Computed values

We ran ωB97M-V//ωB97X-D3(BJ) on the gas-phase dissociative electron attachment e⁻ + HfCl3(OEt) → HfCl2(OEt) + Cl⁻ (remark: not checked against measurements) and found that its thermochemical threshold Eth(0 K) is 1.72 eV. We ran r2SCAN+rVV10 + harmonic transition-state theory on rescaled rev-vdW-DF2 geometries and vibrations on penetration of atomic oxygen into the aluminum-terminated (110) surface of Al3Ti (7 O adatoms per cell (10.0 per nm²), the least tightly bound one going from its lowest-energy adsorbed state to its lowest-energy absorbed state up to 2.15 Å deep, the rest staying on the surface) (remark: not checked against measurements; the layer reconstructs the surface, and other reconstructions may be lower; metastable, as a structure with one of the layer's atoms under the surface lies lower; rough, as the saddle is mainly a motion of other atoms) and found that its base-10 logarithm of the rate constant in s⁻¹ at 200 °C is 4.9, its base-10 logarithm of the rate constant in s⁻¹ at 300 °C is 6.3 and its base-10 logarithm of the rate constant in s⁻¹ at 400 °C is 7.3. We ran DFT-HSE06 on O-site S in hexagonal lanthanum oxide in P-3m1 (substitutional site 1a, first coordination shell 6 × La and 6 × O, average site-to-neighbour distance 2.94 Å) (remark: this charge state isn't settled) and found that its nearest-neighbour S–O distance, charge state +4 is 1.57 angstrom, its off-center displacement of S (charge state +4) is 0.35 angstrom, its nearest-neighbour S–O distance, charge state +3 is 1.59 angstrom, its off-center displacement of S (charge state +3) is 0.09 angstrom, its nearest-neighbour S–O distance, charge state +2 is 1.69 angstrom and its off-center displacement of S (charge state +2) is 0.06 angstrom. We ran HSE06-D3(BJ)//r2SCAN+rVV10 on the reaction Ru(C5H5)(CO)2* + H2 → RuH(C5H5)(CO)2* + H* (with that H on an atom that held the fragment, and then RuC7H6O2 leaves to the gas) on amorphous SiO2 with 4.1 OH per nm², carrying the product of O-H* + RuCpEt(CO)2 → O-Ru(C5H5)(CO)2* + C2H6 (supercell area of 1.45 nm²) (remark: not checked against measurements; one patch of a glass that a learned potential made; the precursor's own reaction is doubtful; the slab has a lower form) and found that its activation barrier relative to the adsorbed state is 1.19 eV, its transition-state level, with the zero of energy at the separated reactants is 1.08 eV, its reaction energy before product desorption, relative to the separated reactants is -0.78 eV, its reaction energy to the fully separated products, referenced to the separated reactants is 0.24 eV and its gaseous product desorption energy is 1.02 eV. When the reaction Ir(Me-amd)(CO)2(g) + 1/2 [AlI3]2(g) → IrAl(s) + CH3NC(CH3)NCH2(g) + 2 CO(g) + 1/2 H2(g) + 3/2 I2(g) (Me-amd: N,N'-dimethylacetamidinate) is calculated with r2SCAN+rVV10//rev-vdW-DF2 (remark: this method missed its lab check, putting depositions too far uphill), the reaction energy without zero-point or thermal corrections is 4.23 eV, the reaction Gibbs energy at 200 °C with all gaseous species at partial pressures of 1 bar is 1.71 eV, the reaction Gibbs energy at 300 °C with all gaseous species at partial pressures of 1 bar is 1.26 eV and the reaction Gibbs energy at 400 °C with all gaseous species at partial pressures of 1 bar is 0.80 eV. When the reaction Si-C + H2O → Si-OH + H-C of one molecule with one Si-C bond in hydrogenated amorphous SiC with 42 atomic percent hydrogen (simulated as Si40C44H60) (at one 1.9 Å bond picked as typical, with the attacked Si bonded to 4 C, and the leaving C to 2 H and 2 Si at angles of 106°, 108° and 109° to the bond, with the molecule beside it, before it reacts) is calculated with r2SCAN+rVV10 (remark: the glass is a bond-switching model), the Bader charge on Si at the site of attack is 2.76 e, the Bader charge of the leaving carbon is -1.40 e, the q_Bader(O of the molecule) is -1.24 e and the net Bader charge on the transferring H is 0.61 e. We ran HSE06 on r2SCAN+rVV10 geometries on polar orthorhombic (Pca21) ZrO2 with Ca on 3.12% of the cation sites and compensating vacancies on 1.56% of the O sites (clamped to the polar phase's (111) plane at -1% biaxial strain, in its own lowest orientation, one quasi-random Zr31CaO63 cell) (remark: not checked against measurements) and found that its highest occupied electronic level measured from that of the polar Pca2_1 film, with energies lined up at the anions is 0.00 eV and its E_CBM − E_CBM(polar Pca21 film), aligned at the anions is 0.00 eV. When isolated Y atom on defective free-standing ML 1H-MoS2 (one V_S, upper S sublayer) is calculated with rev-vdW-DF2 on r2SCAN+rVV10 geometries (remark: not checked against measurements), the top-to-bottom penetration barrier (Eb) from the as-landed adsorbed state is 6.83 eV and the ΔE‡ for upward passage through the sheet, relative to the landing site on the lower face is 4.37 eV. When LuRu in Pm-3m (r2SCAN structure) is calculated with LAK, the ⟨vF⟩ is 7.98 ×10⁵ m/s. We ran transition-state theory on optB88-vdW//r2SCAN+rVV10 on the reaction CF3C2H4SH → C3H4F3S* + H* (by S-H scission) on bare molybdenum(110) (1.12 nm² slab cell, gas phase at 10 Pa) (remark: r2SCAN+rVV10 missed its lab check on sticking probabilities) and found that its log10 of the net rate per site in s⁻¹ at 150 °C, ignoring competing reactions is 4.4, its log10 of the net rate per site in s⁻¹ at 250 °C, ignoring competing reactions is 4.3, its log10 of the net rate per site in s⁻¹ at 350 °C, ignoring competing reactions is 4.3 and its log10 of the net rate per site in s⁻¹ at 450 °C, ignoring competing reactions is 4.2. When an extra Ir atom in amorphous Al2O3 (charge 0, mean over cells) is calculated with DFT-r2SCAN (remark: a learned potential made the glass), the Bader charge on the iridium (Ir) atom before migration is -0.30 e, the initial-state total magnetic moment for migration is 1 μ_B, the nearest-neighbor distance of Ir in the initial state of migration is 2.01 angstrom and the lattice strain energy of the amorphous network before the migration jump is 3.11 eV. We ran r2SCAN ΔSCF on r2SCAN+rVV10 geometries on a surface Al atom (bonded to 3 O, and to Cl of the adsorbate; 0.3 Å above the adsorbate-free surface's top heavy atom) beside intact adsorbed SiHCl3 on bare α-Al2O3 (0001) substrate (surface coverage 0.73 nm⁻²) (remark: its lab check passed, but had no case like this; at best metastable, as a reacted form is lower; a bond of the surface opens) and found that its Al 2p3/2 relative binding energy (substrate line set to zero) is -0.16 eV, its initial-state contribution to the Al 2p3/2 core-level shift relative to the substrate peak is -0.44 eV and its Al 2p3/2 XPS shift due to final-state effects, measured from the substrate's own peak is 0.28 eV. When the gas-phase dissociative electron attachment e⁻ + Hf(NH2)(NMe2)2 → Hf(NMe2)2 + NH2⁻ is calculated with B2GP-PLYP-D3(BJ)//ωB97X-D3(BJ) (remark: not checked against measurements), the thermochemical threshold Eth(0 K) is 3.62 eV. We ran DFT-PBEsol on BaLi2Si in Pmmn (DFT-r2SCAN optimised structure, a0 < c0 < b0) and found that its ballistic conductance per unit area across the (111) plane is 0.0693 ×10¹⁵ S/m². We ran RPBE//r2SCAN+rVV10 on the etch step HF(g) → F (on 1 Ti) + H (on 1 C) (HF breaking its H-F bond) on bare TiC(100) (1.21 nm² cell) (remark: not checked against measurements) and found that its Ea from the adsorbed state is 0.07 eV, its relative energy of the transition state, with the separated reactants as zero is -0.08 eV and its reverse barrier is 0.66 eV. We ran DFT-HSE06 on Hf-site Cu in baddeleyite-type hafnium oxide (net spin moment: 2 μB for charge -1, 1 μB for charge -2, metastable defect configuration for charge -2) (remark: the spin is unsure; such energies were too low in their lab check) and found that its Eem for electron capture at q = -1 (vertical, if radiative) is 3.03 eV and its E_abs for electron photoemission to the conduction band from q = -2 (vertical) is 4.92 eV. We ran LAK ΔSCF on r2SCAN geometries on an O atom (neighbours Zn at 1.97 Å (which has 4 O), In at 2.17 Å (5 O), In at 2.25 Å (6 O), In at 2.33 Å (6 O)) in amorphous In-Ga-Zn oxide (In:Ga:Zn = 4:1:1) (defect-free, quenched sample 1) (remark: not checked against measurements; a learned potential made the glass) and found that its O 1s core-level shift (CLS) from the mean O binding energy in the pristine film is -0.18 eV. When Ir on Si's site in 3C-SiC in F-43m (charge +1, no free-carrier scattering) is calculated with PBEsol (partly with r2SCAN force constants) + T-matrix and Boltzmann transport (remark: the same calculation in r2SCAN missed its lab check on dopants that give free carriers; the defect's scattering is probably a little low; rough, as it's largely extrapolated to long waves; from a small supercell, whose images affect the defect strongly), the κL at room temperature with 1 × 10²¹ defects/cm³ is 42.7 W m-1 K-1. We ran transition-state theory on rev-vdW-DF2//r2SCAN+rVV10 on the reaction C3H9Si* + H2O → C3H10OSi + H* at a full inhibitor layer of (dimethylamino)trimethylsilane (bound by SiMe3(NMe2) + H* → SiC3H9* + C2H7N; 2.8 per nm²) on Cu2O(100) slab with 5.6 bridge-bonded OH per nm² (native Cu oxide model) (1.43 nm² slab cell, gas phase at 10 Pa) (remark: r2SCAN+rVV10 missed its lab check on layers' densities and losses; with estimated vibrations) and found that its log10 of the net rate per site in s⁻¹ at 150 °C, ignoring competing reactions is -11.6, its log10 of the net rate per site in s⁻¹ at 250 °C, ignoring competing reactions is -8.7, its log10 of the net rate per site in s⁻¹ at 350 °C, ignoring competing reactions is -6.8 and its log10 of the net rate per site in s⁻¹ at 450 °C, ignoring competing reactions is -5.4. When H on N's site in wurtzite InN in P63mc is calculated with DD-RSH-CAM + a hydrogenic model with r2SCAN's band mass (remark: an unsure finite-size correction; this method missed its lab check), the double donor level (2+/+) above Ev is 0.66 eV, the double donor level (2+/+) below Ec is 0.02 eV, the donor level (+/0) above Ev is 0.68 eV and the donor ionization energy (+/0) is 0.00 eV. When the elementary step acac* + CH3OH* -> Hacac* + CH3O* on the Ru(10-11) surface (Hacac: acetylacetone (enol), acac: acetylacetonate) is calculated with harmonic transition-state theory on r2SCAN+rVV10//rev-vdW-DF2 (remark: the same calculation in rev-vdW-DF2 missed its lab check on barriers), the log10 of the forward rate constant in s⁻¹ at 200 °C, per site at unit coverages is 7.0, the log10 of the forward rate constant in s⁻¹ at 300 °C, per site at unit coverages is 7.9, the log10 of the forward rate constant in s⁻¹ at 400 °C, per site at unit coverages is 8.6 and the log10 of the reverse rate constant in s⁻¹ at 300 °C, per site at unit coverages is 8.1. When a Si atom (bonded to 1 N at 1.76 Å and 3 Si at 2.30 to 2.35 Å; 1.1 Å into the Si from the interface) in a stack of Si2N2O on (001)-oriented Si is calculated with r2SCAN ΔSCF on HSE06 geometries (remark: atoms' shifts narrowly missed their lab check; one small model of the interface; the frozen core made Si's shifts 12% too large in test molecules), the ΔBE(Si 2p) vs. the mean in the Si interior is 0.39 eV. We ran DFT (LDA) on a rutile cell of 8 TiO2 formula units with 1 Ti replaced with Mg and 1 O atom removed (most stable candidate in the search, (101) layer of P1 symmetry locked in plane to the RuO2 lattice, rutile prototype axes) (remark: not checked against measurements; for one orientation of the dopants; undoped rutile TiO2 comes out much too soft; includes local shifts around the defects) and found that its average a-axis polar displacement of titanium atoms is 0.001 angstrom, its mean Ti polar displacement ⟨ub⟩ is 0.005 angstrom, its mean Ti polar displacement along the c axis is 0.089 angstrom and its ionic polarization calculated from formal charges is 15.0 μC/cm². When sulfur at the Σ9 (114)[1-10] symmetric tilt grain boundary in fcc iridium (substituted for Ir where the boundary is most open, one solute atom per 1.25 nm² of grain boundary) is calculated with DFT-r2SCAN (remark: this method missed its lab check), the segregation energy relative to a substitutional site in bulk Ir (negative = favorable segregation) is -1.13 eV. When the reaction SiH2I2* → SiH2I* + I* on Si-terminated NbSi2(10-12) is calculated with optB88-vdW//rev-vdW-DF2 (remark: not checked against measurements; an adsorbate has partly split; a bond is so stretched that an adsorbate may be little more than its pieces), the reaction energy with each species adsorbed separately is -0.69 eV. When the gas-phase dissociation AlBr3(PMe3)⁺ → AlBr2(PMe3)⁺ + Br is calculated with ωB97M-V//ωB97X-D3(BJ) (remark: not checked against measurements), the dissociation energy at 0 K is 1.08 eV. We ran ωB97M(2)//PBE0-D3(BJ) on the gas-phase reaction [LuBr3]2 → 2 LuBr3 (remark: not checked against measurements) and found that its reaction enthalpy for dissociation at 298 K is 220.0 kJ mol⁻¹. We ran HISS on an N vacancy in the near-interface region of a SiO2/Si3N4 heterostructure (4.6 Å from interface 1 in a-Si3N4, coordinated by 3 Si) (remark: one site in one model; not converged with the cell's size; the same calculation in HSE06 missed its lab check) and found that its (+1/0) charge transition level above the a-Si3N4 VBM is 3.46 eV. We ran PBEsol on r2SCAN+rVV10 geometries on the short-circuited Ag/KNbO3/Ag heterostructure (tetragonal P4mm film, all layers (001)-oriented) (16 cation planes thick, ending in NbO2 below and KO above, fcc Ag strained to fit the film, abrupt single-domain model, polarized toward the top interface) (remark: not checked against measurements; sensitive to the k-mesh; carriers spilled into the film in r2SCAN+rVV10, so barriers and fields reflect a pinned band edge, not the interface) and found that its out-of-plane electric field E_film (negative if opposed to the polarization P) is 3.8 MV/cm. We ran r2SCAN+rVV10 on rutile TiO2 ((101) film at 25% of the full misfit strain on RhO2, space group P21/c) (remark: not checked against measurements) and found that its strain energy relative to the unstrained cell is 0.9 meV per formula unit, its avg. in-plane stress (tensile +, compressive −) is -1.3 GPa, its basal-parameter misfit strain imposed on the film plane (+ tensile, − compressive) is -0.61 % and its in-plane misfit strain from the c lattice constant (tensile positive) is 1.14 %. We ran DFT-r2SCAN on an O atom (bonded to 1 In and 3 Zn; 3.76 Å from the defect) at interstitial H (charge -1; as a hydroxyl; nearest metals Ga at 2.4 Å, Ga at 2.5 Å, Zn at 2.5 Å, Ga at 2.8 Å and In at 2.8 Å) in a-InGaZnO4 obtained at a quenching rate of 3 K ps⁻¹ (remark: not checked against measurements; a learned potential made the glass; the structure isn't a minimum in HSE06; metals trap two of the electrons, and in HSE06 such forms are almost never as stable as charge +1; includes a lasting rearrangement of the glass; without the cell's charged background, about 0.2 eV higher per unit of positive charge; with the core hole its sign may differ) and found that its O 1s binding energy shift without final-state effects, relative to the O average in the defect-free film is -0.04 eV and its O 1s binding energy shift in the initial-state approximation, relative to the same atom without the defect is -0.27 eV. When ClF3 on the unhydroxylated, clean rutile TiO2(110) slab (coverage 0.87 per nm², reacted: split into F2Cl (on O) and F (on Ti), 1 Cl-F bond opened) is calculated with ωB97M-V//r2SCAN+rVV10 (remark: not checked against measurements; depends on the slab's thickness; other products may be lower), the E_ads for reactive adsorption from the gas phase (negative if exothermic) is -1.84 eV.